intermetallic SrMg₅In₂ [Immm]; PET-OMat-S (machine-learned potential) (remark: doubtful: it relaxed to a cell whose proportions differ from the given one's by over 8%); bulk modulus B_0: 31 GPa
intermetallic La₆IrCo(10-10) surface [R-3], 5.9 Å thick film; PET-OMat-S (machine-learned potential); specific surface energy: 0.4 J m-2
CsRbAg₂ZrTe₄ [P2], Bi incorporated on the Te sublattice (site 1 of 2), 1/16 substitution; r2SCAN; theoretical maximum gap around the Fermi energy: 0.878 eV; theoretical electronic gap between occupied and empty levels: 0.489 eV
NaCl-type SnSe, Rh incorporated on the Sn sublattice, 1/27 substitution; SevenNet-0 (machine-learned potential); energy of substitution: 0.7 eV
intermetallic TiVFeCo [F-43m]; r2SCAN; total magnetic moment per atom: 0.4 μ_B/atom
RaPtBiO₆ (radium platinum bismuth oxide) [P312], neutral O vacancy defect, 27-atom supercell; r²SCAN+rVV10; N(E) within ~0.4 eV of E_F: 0.517 states/eV per atom
MgNiO2 [Pmmm]; r²SCAN+rVV10; maximum local spin moment: 1.576 μ_B
intermetallic TiNiAl₂(11-20) surface [P3m1], 5.6 Å thick film; PBEsol; specific surface energy: 1.6 J m-2
intermetallic LaPdIn₂(001) surface [Cmcm], 11.2 Å thick film; r2SCAN; N(E) within ~0.2 eV of E_F: 0.599 states/eV per atom
intermetallic Ni₂AuZn [P4/mmm], Hg incorporated on the Zn sublattice, 1/8 substitution; PBEsol; N(E) within ~0.4 eV of E_F: 1.030 states/eV per atom; spin polarization around the Fermi energy: -24.08 %; net magnetic moment of the simulation cell (spin only): 3.638 μ_B; maximum local spin moment: 0.254 μ_B
Pb5SSe2Te2 [Immm], neutral Se vacancy, 30-atom cell, from the pure elements; HSE06 (remark: doubtful: a reported test of magnetic order or of stability may not show what is said of it); ΔE_f: 2.4 eV
stannite Cu₂HgSiTe₄, Ni incorporated on the Cu sublattice, 1/10 substitution; SevenNet-l3i5 (machine-learned potential); energy of substitution: 0.3 eV